r2SCAN meta-GGA run on cubic ReHfBa2O6 (space group No. 225) finished: ΔE_f = -2.98 eV atom⁻¹
r2SCAN+rVV10 run on YBiCoS5 (space group Cmme) finished: mass density = 4.81 g/cm3, energy relative to the most stable decomposition products = 322 meV atom⁻¹, E_coh per atom = 4.18 eV atom⁻¹, total DOS at the Fermi energy = 0.20 per eV per atom
r2SCAN+rVV10 run on trigonal BiLaO2 (space group No. 147) finished: total magnetic moment per atom = 0.00 μB per atom
r2SCAN meta-GGA run on orthorhombic ordered Zr2.5Ti0.5N (space group No. 31) finished: total magnetic moment per atom = 0.00 μB per atom
r2SCAN+rVV10 run on hexagonal Mn3MoNbP5 (space group No. 187) finished: computed energy gap = 0.00 eV
r2SCAN meta-GGA run on monoclinic TaSc2CuN4 (space group No. 11) finished: mass density = 7.15 g/cm3, energy relative to the most stable decomposition products = 128 meV atom⁻¹, E_coh per atom = 6.27 eV atom⁻¹, total DOS at the Fermi energy = 0.03 per eV per atom
HSE06 hybrid DFT run on tetragonal ReBO4 (space group No. 141) finished: volume per atom = 8.7 Å³ per atom
r2SCAN+rVV10 run on monoclinic Cd4Hg3Te6I2 (space group No. 8) finished: ΔE_f = -0.37 eV atom⁻¹